C5 Si3 Ta1 Ti1 [No. 156]
functional: DFT-r2SCAN
ΔH_f: -0.14 eV/atom

Ni1 P2 Ta1 [No. 194]
functional: DFT (LDA)
ΔH_f: -0.81 eV/atom

N2 Sn1 Y1 [No. 166]
functional: DFT-HSE06
ΔH_f: -0.36 eV/atom

FrBiCl6 [R-3]
functional: SOGGA
ΔH_f: -0.95 eV/atom

stannite BeCu₂SnS₄
functional: DFT-PBEsol
ΔH_f: -0.54 eV/atom

Ir1 Nb1 Pb1 [No. 216]
functional: DFT-r2SCAN
ΔH_f: -0.29 eV/atom

Br2 Cd1 Cl2 Rb2 [No. 139]
functional: SOGGA
ΔH_f: -1.55 eV/atom

As4 Be2 Ge1 Sn1 [No. 82]
functional: WC
ΔH_f: -0.16 eV/atom

C1 Mo2 Ta1 [No. 194]
functional: optB88-vdW
remark: doubtful: it includes the strain energy of another functional's geometry
ΔH_f: -0.05 eV/atom

Ge3 N8 Sn1 Zn4 [No. 1]
functional: DFT-r2SCAN
ΔH_f: -0.26 eV/atom

Rb2PdCl3Br [Amm2]
functional: DFT-PBEsol
ΔH_f: -1.41 eV/atom

Ca2AgInTe4 [I-42m]
functional: PET-MAD-S 1.6+D3(BJ) (machine-learned potential)
ΔH_f: -0.94 eV/atom